Calculations on P on the Si site complexed with the O self-interstitial (P_Si–O_i) in quartz (SiO2) in P3_221, trigonal (overall spin moment 0 μB when the defect charge is +1, 1 μB when it is 0, metastable arrangement when it is 0) with DD-r2SCAN (remark: a lower electronic state was found; one vibration describes it poorly; such values missed their lab check) yield a dimensionless Huang–Rhys coupling constant S for the defect relaxing in charge state +1 from its charge 0 geometry of 86, an effective phonon energy at charge +1, +1/0 configuration coordinate of 51 meV, a dimensionless Huang–Rhys coupling constant S for the defect relaxing in charge state 0 from its charge +1 geometry of 130 and an effective phonon energy at charge 0, +1/0 configuration coordinate of 43 meV.